Computed values

Ag5LiF6 (P-3m1), -1% biaxial strain in the (0001) plane; DFT-PBE; cell volume per atom: 14 A^3/atom
Mg4Zn3O7 (R-3m); SevenNet-l3i5 (machine-learned potential); cell volume per atom: 10 A^3/atom
CoNi2F6 (P42/mnm); PBE+U; cell volume per atom: 12 A^3/atom
Al5P2As3 (Imm2); PET-MAD-S 1.6 (machine-learned potential); cell volume per atom: 22 A^3/atom